Calculated properties

Calculations on rhombohedral Bi3SbSe2Te4 [R3m, #160] with r²SCAN+D3(BJ) yield an average volume per atom of 32 Å³ per atom. With SevenNet-l3i5 (machine-learned potential), we obtain for rhombohedral LiNO3 [R-3c, #167] an average volume per atom of 10 Å³ per atom.